DFT results

Q: What does PBEsol ΔSCF on r2SCAN+rVV10 geometries give for a surface Ir atom (bonded to 9 Ir, and to O of the adsorbate; 0.1 Å above the adsorbate-free surface's top heavy atom) beside intact adsorbed EtCOOH on adsorbate-free Ir (111) facet (adsorbed at a surface density of 0.98 × 10¹⁴ per cm²) (remark: its lab check passed, but had no case like this)?
A: The Ir 4f7/2 binding energy (referenced to the Fermi level, calibrated to one measured line) is 60.71 eV and the Ir 4f7/2 binding energy shift relative to the substrate peak is -0.10 eV.